Simulation summary

- chalcopyrite magnesium silicon phosphide, uniaxial strain ∥ [110]: -4.5%, transverse dimensions constant: LAK electron band mass 0.36 m_0
- Ba2MnB2O6 [C2/m], FM: DFT-PBEsol electron band mass 2.08 m_0
- Cd2SiGeP3Bi [P1]: DFT (r2SCAN) electron band mass 0.09 m_0
- carbon dioxide [P4_2/mnm]: DFT (LDA) electron band mass 1.60 m_0
- InGaSSe, sheet, +1.5% biaxial strain in its plane: DFT (r2SCAN) electron band mass 0.32 m_0
- InWN3 [Pmc21]: DFT-PBEsol electron band mass 0.51 m_0
- C2N2S [Pbca], +3% (100) biaxial strain, out-of-plane dimension fixed: r2SCAN+D3(BJ)-ATM electron band mass 1.79 m_0
- Cs2TlRhCl6 [Fm-3m]: DFT-PBEsol electron band mass 0.40 m_0
- C6Br6 [P2_1/c], in the C6I6 lattice: HSE06+D3 electron band mass 0.67 m_0
- Na2AlScTe4 [P2/m]: mBEEF electron band mass 0.36 m_0
- RbIrS2 [P6_3/mmc]: WC electron band mass 0.37 m_0
- MgHg2Be2Te5 [R3m], at a pressure of 1 GPa: DFT (r2SCAN) electron band mass 0.12 m_0
- C5FeO5 [C2/c], at a pressure of 0.5 GPa: LDA+U electron band mass 3.67 m_0
- C3HClTe3 [P2_1/c], at a pressure of 6 GPa: r2SCAN+D3(BJ) electron band mass 0.67 m_0
- CsLaCdS3 [Cmcm]: DFT-PBEsol electron band mass 0.32 m_0
- Ga2B2P3Sb [R3m], +3% biaxial strain parallel to (0001): DFT-PBEsol (remark: doubtful: the gap is so narrow that the bands may be inverted) electron band mass 0.19 m_0
- gamma-selenium dioxide: rev-vdW-DF2 electron band mass 0.88 m_0
- Sr2SnTe3 [P-3m1]: DFT-PBEsol electron band mass 0.21 m_0
- Sr2LaTaO6 [C2/m], -3% (001) biaxial strain, out-of-plane dimension fixed: DFT (r2SCAN) electron band mass 0.76 m_0
- K4Pt2Te3Se [Cm], +1.6% biaxial strain parallel to (100): GLLB-SC (remark: doubtful) electron band mass 0.44 m_0
- CsOsBr6 [R-3m]: DFT (r2SCAN) electron band mass 0.61 m_0
- Tl4F3Br [Pmmm]: vdW-DF-cx electron band mass 0.35 m_0
- Hg3Mg5S7Se [P3m1], +2% biaxial strain in the (0001) plane: DFT (LDA) electron band mass 0.13 m_0
- La2YLuO6 [Pm]: DFT-PBEsol electron band mass 1.23 m_0